Simulation summary

tetragonal PdSi₂ in I4/mcm, #140
functional: HSEsol
minimum optical phonon frequency ω_min at the Γ point (imaginary modes negative): 82.54 1/cm

rhombohedral ZnFr₄As₂ in R3̄m, #166, in the unit cell of Fr₄ZnP₂
functional: HISS+SOC
minimum optical phonon frequency ω_min at the Γ point (imaginary modes negative): 22.20 1/cm

tetragonal VTa₂C₂Si in I4mm, #107
functional: PET-MAD-S 1.6 (machine-learned potential)
minimum optical phonon frequency ω_min at the Γ point (imaginary modes negative): 78.14 1/cm

orthorhombic Hf₂N₂Se in Immm, #71
functional: DFT (LDA)
minimum optical phonon frequency ω_min at the Γ point (imaginary modes negative): 48.79 1/cm
average ε_∞: 8.716
static refractive index n(0) averaged over directions: 2.952